Formula & Space group & Functional & Remark & net magnetic moment μ [μB/atom] \\
\hline
C3Bi2Se2 & P-3m1 & DFT-r2SCAN & - & 0.00 \\
LaTh2GeSi4 & Amm2 & DFT-HSE06 & - & 0.00 \\
Sc3Ni2Si3 & Cmcm & DFT-r2SCAN & - & 0.00 \\
Ba4Mg4SbAs3F4 & P4mm & DFT-r2SCAN & - & 0.00 \\
RbNi12Cu3Zn7Te2 & P4/mmm & DFT-r2SCAN & the magnetic order is undecided & 0.00 \\
Ta2CTe2 & P-3m1 & rev-vdW-DF2 & - & 0.00 \\
BaSc31S32 & P4mm & DFT-r2SCAN & - & 0.00 \\
Hf7C6O2 & P-3m1 & DFT-r2SCAN & - & 0.00 \\
Zr2O & P6_3/mmc & DFT-r2SCAN & - & 0.00 \\
Au8RuSb7F48 & P-1 & r2SCAN+rVV10 & the magnetic order is undecided & 0.05 \\
Cs16TlAg8Bi7Br48 & Fm-3m & HSEsol & - & 0.00 \\
NdMg2 & Fd-3m & DFT-r2SCAN & 4f moments left out & 0.00 \\
Mg2AlO2N & I4/mmm & DFT-r2SCAN & - & 0.00 \\
ScSbO4 & I4_1md & r2SCAN+rVV10 & - & 0.00 \\
Ge3B7As3N7 & P3 & DFT-r2SCAN & - & 0.00 \\
Ta3Si2 & I-42m & DFT-r2SCAN & - & 0.00 \\